Simulation summary

When cubic VMg3O4 (Pm-3m) is calculated with r2SCAN+U, the first-order pressure coefficient of the electronic gap is 33.5 meV/GPa, the theoretical change in band gap per unit volumetric strain is -5.75 eV, the theoretical volume deformation potential of the minimum direct band gap is -7.12 eV, the slope of ln(magnetic moment) vs. ln(volume) is 0.16 and the bulk modulus of elasticity is 172 GPa.
We ran r2SCAN+rVV10 on triclinic SnThLi2Br8 (P-1) and found that its distance to the convex hull is 60 meV per atom, its E_coh is 3.63 eV per atom, its D_calc is 4.35 g/cm^3 and its ΔE_f with SOC is -1.546 eV per atom.
When trigonal NaSr3GdP3O12F (P-3) is calculated with DFT-r2SCAN, the first-order pressure coefficient of the electronic gap is 53.7 meV/GPa, the theoretical change in band gap per unit volumetric strain is -4.39 eV, the theoretical volume deformation potential of the minimum direct band gap is -4.51 eV, the slope of ln(magnetic moment) vs. ln(volume) is 0.00 and the bulk modulus of elasticity is 81.8 GPa.
We ran DFT-r2SCAN on monoclinic Hf2MnTl2S6 (C2/m) and found that its occupation n_6s per Tl atom is 1.9, its occupied Tl 6s band center relative to the valence band maximum is -4.64 eV, its occupation n_6p per Tl atom is 0.9, its occupation n_3d per Mn atom is 5.3, its occupied Mn 3d band center relative to the valence band maximum is -2.61 eV and its occupation n_5d per Hf atom is 2.6.
We ran r2SCAN+rVV10 on Ba2Cu2PaSe5 (C2/m) and found that its occupied Pa 5f band center relative to the valence band maximum is -0.99 eV, its occupation n_4p per Se atom is 4.9 and its occupied Se 4p band center relative to the valence band maximum is -3.42 eV.
When ErCoO3 (Pnma) is calculated with r2SCAN+U (remark: 4f levels left out), the first-order pressure coefficient of the electronic gap is 5.5 meV/GPa, the theoretical change in band gap per unit volumetric strain is -1.25 eV, the theoretical volume deformation potential of the minimum direct band gap is -0.69 eV and the bulk modulus of elasticity is 229 GPa.
When YIr2GaB (Cmcm) is calculated with DFT-r2SCAN, the Y 4d partial density of states at the Fermi level per eV per Y atom is 0.47, the Ir 5d partial density of states at the Fermi level per eV per Ir atom is 0.39, the Ga 4s partial density of states at the Fermi level per eV per Ga atom is 0.038, the Ga 4p partial density of states at the Fermi level per eV per Ga atom is 0.27 and the B 2p partial density of states at the Fermi level per eV per B atom is 0.20.
We ran DFT-r2SCAN on monoclinic Sn3Cd2O8 (C2/m) and found that its average Bader volume of Cd is 16.3 Å^3, its average Bader volume of Sn is 10.1 Å^3 and its average Bader volume of O is 14.2 Å^3.
When monoclinic Cu7Hf2 (C2/m) is calculated with DFT-r2SCAN, the real part ε_1 of the complex permittivity for 633 nm light is -7.1 and the ε_2 at 633 nm is 20.
When CuAu4Sn (Pmmm) is calculated with DFT-r2SCAN, the imaginary part of the interband dielectric function at 3 eV is 8.0 and the imaginary part of the interband dielectric function at 5 eV is 5.3.
We ran r2SCAN+rVV10 on monoclinic Tl4ThPo4 (C2/m) and found that its formation energy is -0.53 eV per atom.
When monoclinic C11H11BrO2S (Cc) is calculated with r2SCAN+rVV10, the occupation n_3p per S atom is 2.8, the occupied S 3p band center relative to the valence band maximum is -4.91 eV, the occupation n_4p per Br atom is 5.0 and the occupied Br 4p band center relative to the valence band maximum is -2.43 eV.